Computed values

## (101) face of alpha-cristobalite SiO2 carrying 4.9 hydroxyls per square nanometre as single silanols, C atom (in C8H19HfN2; bonded to 3 H and C; one of 4 alike) of the adsorbed product of the step O-Hf(NEt2)3* → O-Hf(NEt2)(NEtCHMe)* + HNEt2 (earlier: Hf(NEt2)4 binds at O-H and loses NEt2 as HNEt2), coverage 0.61 per nm²
r2SCAN ΔSCF on r2SCAN+rVV10 geometries results
remark: its lab check passed, but had no case like this; the product may have lower forms
core-level C 1s binding energy (from the vacuum level of the adsorbate-free surface, calibrated to one measured line): 289.84 eV